crystal  system  functional  remark  result
Ge(111):H, one H on each top Ge atom, after substituting Cl for 4.8 H per nm²  1.25 nm² cell  RPBE//r²SCAN+rVV10  r2SCAN+rVV10 missed its lab check on level shifts  shift of the vacuum level from the unmodified surface, relative to the potential deep in the slab 1.30 eV
amorphous HfO2 with 6.7 F atoms/nm²  Cl atom (bonded to Al, and to Hf of the surface) of intact adsorbed AlMe2Cl, coverage 0.84 per nm²  HSE06 ΔSCF on r²SCAN+rVV10 geometries  not checked against measurements; one small patch, and a learned potential made the glass; the surface is metastable, as it has a lower form  ΔBE Cl 2p3/2 vs. gaseous AlMe2Cl reference (Cl bonded to Al) -0.62 eV